Computed values

gallium tantalum vanadium selenide GaTa2V2Se8 (Imm2); r²SCAN shifted to the HSE06 gap; static refractive index n(0) 3.28; high-frequency dielectric constant ε∞ 10.8; index of refraction at 589 nm 3.42; long-wavelength Δn 0.129; birefringence at 589 nm 0.644; photon energy at which the direct absorption coefficient reaches 1 μm⁻¹ 1.12 eV
cesium thallium chloride Cs2TlCl5 (Pnma); r²SCAN+rVV10 shifted to the HSE06 gap; static refractive index n(0) 1.82; high-frequency dielectric constant ε∞ 3.32; index of refraction at 589 nm 1.89; long-wavelength Δn 0.016; birefringence at 589 nm 0.017; constringence 15
CaTe2O5 (Pbcn); r²SCAN shifted to the HSE06 gap; static refractive index n(0) 1.92; high-frequency dielectric constant ε∞ 3.69; index of refraction at 589 nm 1.98; long-wavelength Δn 0.040; birefringence at 589 nm 0.045; constringence 23
strontium lanthanum bromide SrLa2Br8 (C2/m); r²SCAN+rVV10 shifted to the HSE06 gap; static refractive index n(0) 1.93; high-frequency dielectric constant ε∞ 3.73; index of refraction at 589 nm 1.98; long-wavelength Δn 0.086; birefringence at 589 nm 0.095; constringence 27
mercury manganese bromide HgMnBr4 (R-3m); r²SCAN+U+rVV10 shifted to the HSE06 gap; static refractive index n(0) 2.09; high-frequency dielectric constant ε∞ 4.35; index of refraction at 589 nm 2.17; long-wavelength Δn 0.028; birefringence at 589 nm 0.028; constringence 18
Na2SrVCl6 (R3); r²SCAN+U+rVV10 shifted to the HSE06 gap; static refractive index n(0) 1.66; high-frequency dielectric constant ε∞ 2.76; index of refraction at 589 nm 1.68; long-wavelength Δn 0.002; birefringence at 589 nm 0.002; constringence 47
potassium uranium chloride KUCl6 (C2); r²SCAN+U shifted to the HSE06 gap; static refractive index n(0) 1.67; high-frequency dielectric constant ε∞ 2.79; index of refraction at 589 nm 1.71; long-wavelength Δn 0.010; birefringence at 589 nm 0.011; constringence 22
Cs2CeS2Br2 (I4/mmm); r²SCAN+rVV10 shifted to the HSE06 gap; static refractive index n(0) 2.17; high-frequency dielectric constant ε∞ 4.69; index of refraction at 589 nm 2.19; long-wavelength Δn 0.397; birefringence at 589 nm 0.274; photon energy at which the direct absorption coefficient reaches 1 μm⁻¹ 1.47 eV
Ho2HgO4 (C2/m); r²SCAN shifted to the HSE06 gap; static refractive index n(0) 2.06; high-frequency dielectric constant ε∞ 4.26; index of refraction at 589 nm 2.12; long-wavelength Δn 0.141; birefringence at 589 nm 0.157; constringence 28
SrZn2O3 (Immm); r²SCAN shifted to the HSE06 gap; static refractive index n(0) 1.95; high-frequency dielectric constant ε∞ 3.79; index of refraction at 589 nm 1.99; long-wavelength Δn 0.035; birefringence at 589 nm 0.037; constringence 29
CsTmSiS4 (P212121); r²SCAN+rVV10 shifted to the HSE06 gap; static refractive index n(0) 2.14; high-frequency dielectric constant ε∞ 4.58; index of refraction at 589 nm 2.21; long-wavelength Δn 0.065; birefringence at 589 nm 0.078; constringence 22
C15H13ClN2O2 (P-1); r²SCAN+rVV10 shifted to the HSE06 gap; static refractive index n(0) 1.85; high-frequency dielectric constant ε∞ 3.42; index of refraction at 589 nm 1.93; long-wavelength Δn 0.370; birefringence at 589 nm 0.488; constringence 11
calcium vanadium nitride Ca6VN5 (P63/mcm); r²SCAN shifted to the HSE06 gap; static refractive index n(0) 2.41; high-frequency dielectric constant ε∞ 5.83; index of refraction at 589 nm 3.48; long-wavelength Δn 0.330; birefringence at 589 nm 2.688; photon energy at which the direct absorption coefficient reaches 1 μm⁻¹ 2.06 eV
Dy2Si2O7 (P-1); r²SCAN shifted to the HSE06 gap; static refractive index n(0) 1.77; high-frequency dielectric constant ε∞ 3.15; index of refraction at 589 nm 1.79; long-wavelength Δn 0.029; birefringence at 589 nm 0.030; constringence 65
CsLaTeCl2 (Cmcm); r²SCAN+rVV10 shifted to the HSE06 gap; static refractive index n(0) 2.07; high-frequency dielectric constant ε∞ 4.29; index of refraction at 589 nm 2.20; long-wavelength Δn 0.274; birefringence at 589 nm 0.386; photon energy at which the direct absorption coefficient reaches 1 μm⁻¹ 1.88 eV
sodium actinium uranium telluride Na3Ac2UTe6 (C2/m); r²SCAN+rVV10 shifted to the HSE06 gap; static refractive index n(0) 2.49; high-frequency dielectric constant ε∞ 6.19; index of refraction at 589 nm 2.64; long-wavelength Δn 0.181; birefringence at 589 nm 0.238; photon energy at which the direct absorption coefficient reaches 1 μm⁻¹ 1.59 eV
C28H22Cl2N4O8Re2 (P-1); r²SCAN+rVV10 shifted to the HSE06 gap; static refractive index n(0) 1.88; high-frequency dielectric constant ε∞ 3.55; index of refraction at 589 nm 1.97; long-wavelength Δn 0.175; birefringence at 589 nm 0.247; constringence 11
TlSnSbO6 (P42nm); r²SCAN shifted to the HSE06 gap; static refractive index n(0) 2.07; high-frequency dielectric constant ε∞ 4.30; index of refraction at 589 nm 2.17; long-wavelength Δn 0.055; birefringence at 589 nm 0.009; photon energy at which the direct absorption coefficient reaches 1 μm⁻¹ 2.51 eV
CaSb2H2F14 (P21/c); r²SCAN shifted to the HSE06 gap; static refractive index n(0) 1.39; high-frequency dielectric constant ε∞ 1.94; index of refraction at 589 nm 1.40; long-wavelength Δn 0.013; birefringence at 589 nm 0.014; constringence 90
Tl3YBi2S6 (C2/m); r²SCAN shifted to the HSE06 gap + spin-orbit coupling; static refractive index n(0) 3.35; high-frequency dielectric constant ε∞ 11.2; index of refraction at 589 nm 4.24; long-wavelength Δn 0.073; birefringence at 589 nm 0.122; photon energy at which the direct absorption coefficient reaches 1 μm⁻¹ 1.65 eV
CsNpGe2Br8 (R-3); r²SCAN+rVV10 shifted to the HSE06 gap; static refractive index n(0) 1.94; high-frequency dielectric constant ε∞ 3.77; index of refraction at 589 nm 2.01; long-wavelength Δn 0.074; birefringence at 589 nm 0.100; constringence 20
lanthanum tin telluride LaSnTe3 (C2/m); r²SCAN+rVV10 shifted to the HSE06 gap; static refractive index n(0) 3.59; high-frequency dielectric constant ε∞ 12.9; index of refraction at 589 nm 4.52; long-wavelength Δn 0.728; birefringence at 589 nm 1.016; photon energy at which the direct absorption coefficient reaches 1 μm⁻¹ 1.11 eV
Sr3SeS2 (Immm); r²SCAN+rVV10 shifted to the HSE06 gap; static refractive index n(0) 2.11; high-frequency dielectric constant ε∞ 4.45; index of refraction at 589 nm 2.20; long-wavelength Δn 0.001; birefringence at 589 nm 0.002; constringence 17
BiVSbO6 (C2/c); r²SCAN+U shifted to the HSE06 gap; static refractive index n(0) 2.24; high-frequency dielectric constant ε∞ 5.03; index of refraction at 589 nm 2.36; long-wavelength Δn 0.114; birefringence at 589 nm 0.135; photon energy at which the direct absorption coefficient reaches 1 μm⁻¹ 2.56 eV